DFT results

crystal; space group; system; measured; theory; remark; result
tetragonal rubidium zinc arsenide RbZn4As3; P4/mmm; gallium substituting for zinc, x_Ga = 12.5%; -; r2SCAN; -; "lattice constant c 10.08 Å; mean distance from the doped site to its 4 nearest neighbours 2.565 Å; change in volume per atom 2.013 %"
orthorhombic ordered K0.75Li0.25Ge; Pnma; strontium substituting for potassium (16-fold site), 1 in every 12 substituted; -; PBEsol; doubtful; "net spin moment of the cell 0.500 μB; largest spin moment on one atom 0.026 μB"
trigonal CGeSi2; P3m1; (11-20) facet, d_slab = 5.1 Å; -; LDA; -; calculated band gap 0.00 eV
hexagonal hafnium nitride HfN; P63/mmc; (10-10) facet, d_slab = 5.4 Å; HfN (Fm-3m): work function 3.7 eV; PBE; -; work function 3.85 eV
monoclinic GePdPtSi; P21/m; -; -; LDA; -; density of states within about 0.2 eV of the Fermi level 0.255 states/eV per atom
hexagonal zirconium nitride ZrN; P63/mmc; (10-10) facet, d_slab = 11.0 Å; -; PBEsol; -; surface energy 2.39 J/m2
ZrTi7N4; Amm2; -; -; PBE; -; "lattice constant a 6.144 Å; lattice constant b 7.014 Å; lattice constant c 7.181 Å"
tetragonal cadmium mercury telluride Cd2HgTe3; I-4m2; neutral mercury vacancy, 30-atom supercell, elemental reference states; -; PBEsol; -; formation energy 1.79 eV
zinc-blende AlN; -; (110) facet, d_slab = 4.6 Å; AlN (P63mc): ionisation energy 9.5 eV (air-exposed epitaxial film, unchanged after sputter and anneal, synchrotron ARUPS); r2SCAN; -; ionization potential 5.31 eV
rhombohedral As2In4NP; R3m; neutral arsenic vacancy (site 1 of 2), 32-atom supercell, elemental reference states; -; r2SCAN; -; formation energy 2.03 eV
MgZn5O6; Cm; Cu substituting for Zn (site 1 of 5), 1 in 15; -; r2SCAN; -; "net spin moment of the cell 1 μB; largest spin moment on one atom 0.661 μB"
molybdenum nitride MoN; -; (11-20)-oriented slab, roughly 7 Å in thickness, outermost Mo sites occupied by Nb; -; PBE; -; "mean distance to the nearest neighbour 2.127 Å; height between the outermost atoms 5.650 Å; distance from a replaced site to the nearest atom of the rest of the film 2.074 Å"